According to DFT (r2SCAN), the (100) surface of NbNpBa2O6 (C2/m, no. 12) has a specific surface energy of 0.95 J/m².

According to DFT (r2SCAN), the (100) surface of Rh6VTi5 (P4/mmm, no. 123) has a specific surface energy of 2.10 J/m².